crystal & symmetry & system & theory & remark & result \\
\hline
monoclinic zirconia & - & pair made of germanium substituting for zirconium and calcium substituting for zirconium, charge -2, atom: Ca with 7 O at 2.22 to 2.48 Å, part of the defect & r²SCAN ΔSCF & such values missed their lab check, which had only other elements & Ca 2p core-level binding energy shift relative to substitutional Ca on the Zr site in charge state -2 0.34 eV; initial-state contribution to the Ca 2p core-level shift relative to substitutional Ca on the Zr site in charge state -2 0.33 eV; final-state relaxation contribution to the Ca 2p BE shift (reference: Ca on the Zr sublattice at charge -2) 0.01 eV \\
α-alumina & R-3c, No. 167 & pair made of fluorine substituting for oxygen and calcium substituting for aluminum, charge 0, atom: Ca with 5 O at 2.06 to 2.28 Å and 1 F at 2.09 Å, part of the defect & PBEsol ΔSCF on r²SCAN geometries & such values missed their lab check, which had only other elements & Ca 2p core-level binding energy shift relative to substitutional Ca on the Al site in charge state -1 0.94 eV \\
m-hafnium oxide & - & pair made of hydrogen in an interstitial position and calcium substituting for hafnium, charge -1, atom: Ca with 1 H at 2.17 Å and 7 O at 2.24 to 2.37 Å, part of the defect & PBEsol ΔSCF on r²SCAN geometries & such values missed their lab check, which had only other elements & Ca 2p core-level binding energy shift relative to substitutional Ca on the Hf site in charge state -2 0.39 eV \\